Computed values

Crystal	System	Theory	Remark	Isotropic ⁶⁹Ga hyperfine coupling a [MHz]	Axial ⁶⁹Ga hyperfine coupling b (A∥ = a + 2b) [MHz]
GaN (gallium nitride)	nearest-neighbor Fe$_{Ga}$–Ge$_{Ga}$ pair, charge 0, spin 2, about C1 symmetry, nucleus: Ga with 4 N at 1.90 to 2.00 Å, 3.17 Å from the atom with the most spin	PBEsol on HSE06 geometries	the isotropic part lacks core polarization	14.0	0.64